Calculated properties

formula	space group	case	theory	remark	result	experimental value
hexagonal TiNi2Al	P63/mmc	Tl dopant on an Al site, sublattice concentration 1/8	vdW-DF3-opt2	-	density of states N(E) averaged over approximately EF ± 0.4 eV 0.703 states/eV per atom	-
orthorhombic SrGa2B2O7	Cmcm	neutral O-site vacancy (site 1 of 4), periodic cell with 48 atoms	HSE06	-	calculated widest band gap in the vicinity of the Fermi level 5.032 eV; calculated energy of the lowest unoccupied state relative to the highest occupied state 5.032 eV	-
Pt	Fm-3m	(311) surface, 3.5 Å film	LDA	doubtful: it includes the strain energy of another functional's geometry	surface energy γ 2.37 J m⁻²	Pt (Fm-3m): mean surface energy = 2.28 J/m² (solid at melting point)
Ag4BiSb	F-43m	neutral Ag-on-Sb antisite, 48-atom cell, from the pure elements	PBEsol	doubtful	E_f -0.20 eV	-